Crystal & Space group & Case & Functional & Frequency of the lowest Γ-point optical mode (negative values denote imaginary frequencies) [cm⁻¹] & Average κ$_L$ at room temperature [W/mK] & Lattice thermal conductivity perpendicular to the c axis at room temperature [W/mK] & c-axis κ$_{lat}$ at room temperature [W/mK] & Directionally averaged lattice thermal conductivity at room temperature without isotope scattering [W/mK] \\
\hline
AlBP2 & P3m1 & at 1.5 GPa & DFT (PBEsol) & 116.2 & 60.11 & 63.84 & 52.64 & 60.99 \\